Simulation summary

- dissociation of adsorbed H2O into adsorbed OH and H on N(CH3)2-precovered Mo(321) (3.6 N(CH3)2 per nm²), slab cell with a surface area of 1.11 nm²: rev-vdW-DF2 O-H bond length in the transition state (breaking bond) 1.27 angstrom, absolute value of the transition-state imaginary frequency, frozen slab 1343 1/cm, net QTAIM charge on the adsorbate in the transition state -0.44 e, ZPE difference between transition state and initial state -0.18 eV